Formula & Symmetry & Theory & Result \\
\hline
cubic K3SeF & Pm-3m, #221 & PET-OMat-S (machine-learned potential) & bulk modulus 22 GPa \\
orthorhombic Bi2Cu2AuNi3 & Amm2, #38 & MACE-MPA-0 (machine-learned potential) & lowest optical phonon at the zone centre (negative if imaginary) 50.83 cm⁻¹ \\